clean α-Al$_2$O$_3$(0001) surface, ordered monolayer of the phosphonic acid C12H11O3P (R-PO(OH)2 → RPO3H* + H*, R = biphenyl-4-yl, H* on a surface anion), areal density 3.41 nm⁻², 2-molecule supercell by r2SCAN+rVV10 on rev-vdW-DF2 geometries (remark: this kind of calculation missed its lab check; such changes were mostly too negative; protons moved, so the layer isn't quite the equation's product; includes a rearrangement of the surface) → WF shift vs. uncoated substrate (flat-band vacuum-level step) -1.16 eV